Computed values

crystal & space group & theory & energy of formation [eV per atom] & expt. \\
\hline
BaMg9Ga3 & #12 & DFT (r2SCAN) & -0.2 & - \\
CsLaSnSe3 & P21/m & r²SCAN+rVV10 & -1.5 & - \\
SrAg4Ga & #65 & DFT (r2SCAN) & -0.2 & - \\
LaNi2Cu3 & #191 & DFT (r2SCAN) & -0.2 & formation enthalpy -107.5 kJ/mol (298 K) \\